In3Sc6CdMg2 (#12) by PET-OMat-S (machine-learned potential) (remark: doubtful: the cell and its end members may not have kept one structure) → energy relative to the composition-weighted average of MgSc2In and CdSc2In in their P4/mmm forms 5.221 meV per atom
MgCd2Sc6In3 (C2/m) by HSE (remark: doubtful: the cell and its end members may not have kept one structure) → energy relative to the composition-weighted average of MgSc2In and CdSc2In in their P4/mmm forms 3.555 meV per atom